compound & symmetry & system & lab value & functional & electron work function [eV] \\
\hline
(0 0 1)-oriented rocksalt niobium(IV) carbide surface & #225 & 4.5 Å slab & NbC (Fm-3m): work function = 3.8 eV & PBE & 3.31 \\
Sb4Se3Te3 & - & As substituting for Se (6-fold site) in a sheet, 1 in 6 & - & revTPSS & 5.18 \\
(1 1 0)-oriented cubic sodium bismuthide surface & - & 13.4 Å slab & - & PBEsol & 3.49 \\
(0 1 0)-oriented MoW2Ta surface & #35 & 4.5 Å slab & - & r²SCAN & 4.64 \\
(1 1 0)-oriented zincblende indium bismuthide surface & - & 19.4 Å slab & - & RPBE & 4.02 \\
(1 0 0)-oriented NbTaP2 surface & #44 & 10.0 Å slab & - & HSE03 & 4.84 \\
WC-type MoN & P-6m2 & (11-20) surface, 8.5 Å film & MoN (phase not stated): work function = 5.33 eV (capacitor top electrode material) & LDA & 4.45 \\
(0 0 1)-oriented Nb2CN surface & #59 & 6.3 Å slab & - & PBEsol & 3.38 \\